First-principles data

amorphous In-Ga-Zn-O (In:Ga:Zn = 1:3:2), Zn atom (bonded to 5 O at 2.02 to 2.43 Å), no defects, quench #7; LAK on r²SCAN geometries (remark: such values missed their lab check; a learned potential made the glass); ⁶⁷Zn NMR quadrupolar coupling parameter C_Q: -16.1 MHz
InGaZnO4 (amorphous, quench rate = 3 K/ps), Zn atom (bonded to 4 O; 3.76 Å from the defect) at an O vacancy holding two H (charge +2; as one H on metal and a hydroxyl; the missing O was bonded to 1 In, 1 Ga and 2 Zn; nearest metals Ga at 1.9 Å, Zn at 2.1 Å, Zn at 2.5 Å, In at 2.6 Å and Ga at 3.5 Å); LAK on r²SCAN geometries (remark: such values missed their lab check; a learned potential made the glass; includes a lasting rearrangement of the glass); ⁶⁷Zn NMR quadrupolar coupling parameter C_Q: 28.6 MHz
isolated neutral O–Os atom pair, zero of energy at infinitely separated atoms, lowest electronic state obtained; scalar-relativistic Hartree-Fock (remark: not checked against measurements; lacks spin-orbit coupling, which matters here); interaction potential at an internuclear distance of 0.8 Å: 148.9 eV; interaction potential at an internuclear distance of 0.9 Å: 83.69 eV; interaction potential at an internuclear distance of 1 Å: 46.93 eV; interaction potential at an internuclear distance of 1.1 Å: 25.64 eV; interaction potential at an internuclear distance of 1.2 Å: 13.22 eV; interaction potential at an internuclear distance of 1.3 Å: 6.191 eV
AsIn4P3 [No. 215], F-for-P substitution, ordered structure, atoms exchanged with the bulk elements; rev-vdW-DF2 with HSE06 band edges (remark: not checked against measurements); E_form (E_F at midgap): -2.04 eV; equilibrium charge state for a mid-gap Fermi level: 0.00 e
Zn(C2H5)2F(ads) → Zn(C2H5)2(ads) + F(ads) on the Ir(111) surface; harmonic transition-state theory on optB88-vdW//rev-vdW-DF2 (remark: the same calculation in rev-vdW-DF2 missed its lab check on barriers; only an estimate, as no saddle converged; a reactant or product has no intact minimum); base-10 logarithm of the per-site reverse rate constant in s⁻¹ at 300 °C and unit coverages: 9.4
α-quartz silicon dioxide [No. 154], Pd-for-Si substitution, overall spin moment 2 μB when the defect charge is 0, 1 μB when it is -1, metastable arrangement when it is 0; HSE06 (remark: a lower state was found; such values missed their lab check); Franck–Condon energy E_FC in final charge state 0, from the ground-state geometry of initial charge state -1: 0.98 eV; S_HR in charge state 0, from the geometry of charge state -1: 38; ħΩ (charge 0, 0/-1 configuration coordinate): 18 meV; Franck–Condon energy E_FC in final charge state -1, from the ground-state geometry of initial charge state 0: 1.04 eV; S_HR in charge state -1, from the geometry of charge state 0: 36; ħΩ (charge -1, 0/-1 configuration coordinate): 21 meV
aqueous conversion of [HfF3(H2O)5]⁺ (dodecahedral, singlet) to [HfF3(H2O)4]⁺ (capped trigonal prismatic, singlet), water in the balanced reaction taken as liquid; PBE0-D3(BJ)/SMD//B3LYP-D4 with no outer waters (remark: not checked against measurements; a structure keeps a stray imaginary mode); Gibbs energy change under standard-state conditions at 25 °C: -4.8 kJ mol⁻¹
gaseous GeCl2(OiPr), name: dichloro(isopropoxo)germanium; binary-encounter-Bethe (BEB) theory on Hartree-Fock orbitals with an ωB97M-V threshold (remark: not checked against measurements); peak value of the total electron ionisation cross-section Q_ion: 17.7 Å²; electron ionization (EI) cross-section peak energy: 76 eV
the aqueous equilibrium [Pd(OH)(H2O)3]⁺ ⇌ [Pd(OH)2(H2O)2] + H⁺; r²SCAN-D4/SMD//B3LYP-D4 with 12 explicit outer waters (remark: the same calculation in ωB97M-V/SMD missed its lab check; the method's mean absolute error on like measurements is 2.6 log units); acidity constant pK_a at 25 °C: 2.7
Ruddlesden-Popper Sr4Ti3O10, (001) film at -1% biaxial strain, space group Cmce; PBEsol (remark: not checked against measurements); ΔE_strain relative to the unstrained structure: 40.8 meV per formula unit; average in-plane stress (tensile positive): -3.1 GPa
clean Cu(111), H2 adsorbed on a full inhibitor layer of HCOOH (bound by HCOOH → CHO2* + ½ H2; 6.7 per nm²), supercell area 1.48 nm², p_gas = 10 Pa; transition-state theory on r²SCAN+rVV10 (remark: this method missed its lab check on layers' densities and losses); log10 of the equilibrium fractional coverage by the intact molecule at 250 °C, ignoring reactions: -8.1
wurtzite ZnO with Ti on 4.17% of the cation sites and compensating vacancies on 4.17% of the cation sites, stress-free, one quasi-random Zn44Ti2O48 cell; r²SCAN (remark: not checked against measurements); κ_⊥ (static, perpendicular to c, fixed strain): 8.85; clamped static relative permittivity along the c axis: 10.37
Cl-exchanged Si(100)-(2×1):H (one H per dimer atom) with 6.8 H per nm² converted to Cl, reaction H(surface) + 1/2 Cl2(g) → Cl(surface) + 1/2 H2(g), periodic surface cell, 1.18 nm² in area; r²SCAN+rVV10 (remark: this method missed its lab check on metals); avg. reaction energy, zero to current coverage: -1.77 eV
gaseous GaMe(PH3), name: methyl(phosphine)gallium; ωB97X-D3(BJ); zero-point vibrational energy (ZPVE): 1.635 eV
hydroxylated (001) surface of anatase TiO2, carrying 4.7 terminal OH per nm², with 6.2 HF per nm² adsorbed, periodic surface cell, 1.28 nm² in area; r²SCAN+rVV10 (remark: a rebuilt layer, which a real surface needn't reach); vacuum level shift relative to the unmodified surface, referenced to the electrostatic potential deep in the slab: -0.49 eV
Al (aluminum) [No. 225], Ru substituting for Al at the (111) coherent twin boundary; r²SCAN (VASP) (remark: not checked against measurements; the reference site may not be converged); segregation energy at the site closest to the fault plane (negative = bound): 0.011 eV; segregation energy at the lowest-energy site near the fault (negative = bound): -0.013 eV
monoclinic hafnia, Cu-for-Hf substitution, overall spin moment 2 μB when the defect charge is -1, 1 μB when it is -2, metastable arrangement when it is -1; r²SCAN (remark: this method missed its lab check); (-/2-) thermodynamic transition level above the valence band edge: 1.31 eV; (-/2-) thermodynamic transition level below the conduction band edge: 3.28 eV
amorphous In-Ga-Zn-O (In:Ga:Zn = 1:4:1), O atom (bonded to 3 Ga; 2.63 Å from the defect) at interstitial H (charge -1; as H on metal; nearest metals Ga at 1.6 Å, Ga at 2.2 Å, Ga at 3.2 Å, Ga at 3.3 Å and In at 3.4 Å); LAK on r²SCAN geometries (remark: such values missed their lab check; a learned potential made the glass; usually not the lowest form at this charge; includes a lasting rearrangement of the glass); C_Q(¹⁷O): 4.36 MHz
Rh self-diffusion along the coincidence interface of Rh(111) with two sheets of graphene, supercell with 13:16 surface unit cells, rotation angle 13.9°, in-plane strains in graphene of -1.6% and -1.6%; r²SCAN+rVV10 (remark: the same calculation in r2SCAN missed its lab check; an idealized interface); V_Rh migration barrier along [-101]: 1.46 eV; V_Rh migration barrier along [1-21]: 1.46 eV; E_m^SIA along [-101] for Rh: 0.86 eV; E_m^SIA along [1-21] for Rh: 0.86 eV
polar orthorhombic (Pca21) ZrO2 with Y on 6.25% of the cation sites and Ta on 6.25% of the cation sites, (001) film at 0% biaxial strain, one quasi-random Zr28Y2Ta2O64 cell, lowest unconstrained path found for polarization reversal in 32 formula units; r²SCAN+rVV10 (remark: not checked against measurements; its saddle is one of uniform reversal); energy barrier for polarization reversal: 32.3 meV per formula unit
HfO2 on InGaZn4O7 (both amorphous), O atom (bonded to 3 Hf at 2.08 to 2.22 Å; 3.9 Å from the defect's centre; 1.7 Å into the amorphous HfO2 from the interface) at an O vacancy with 2 N in place of 2 O beside it (charge 0; 1.1 Å into the amorphous InGaZn4O7 from the interface) in a stack; HSE06 (remark: one small model of the interface; includes a wider rearrangement of the stack); oxygen partial atomic charge (IAO scheme, ground state): -0.82 e
the gas-phase reaction Ga(OtBu)3 → Ga(OtBu)2 + OtBu; a collision-limit estimate on r²SCAN-D4//PBE0-D3(BJ) (remark: not checked against measurements); upper limit of log10 k∞ (k∞ in s⁻¹) at 200 °C: -18.1; upper limit of log10 k∞ (k∞ in s⁻¹) at 300 °C: -11.3; upper limit of log10 k∞ (k∞ in s⁻¹) at 400 °C: -6.5
Ru (ruthenium metal) [No. 194], (0001) cleavage through a layer of substitutional Ti on Ru sites, titanium sheet concentration 3.95/nm², equivalent to 1 in every 4 primitive planar cells, neutral supercell, split at an interlayer distance of 2.13 Å; RPBE on rescaled r²SCAN geometries (remark: the same calculation in r2SCAN missed its lab check); change in relaxed cleavage energy per titanium atom (energy of segregation from the crystal to the cleaved surface, negative means embrittlement): -0.18 eV; relative change in relaxed cleavage energy compared with the pristine crystal: -2.3 %
an O vacancy near the interface of SiO2 on Si(001), 0.2 Å into the Si from interface 2, at a site bonded to 2 Si; TASK (remark: one site in one model; the same calculation in HSE06 missed its lab check); defect effective U parameter centered on charge state +1: -1.09 eV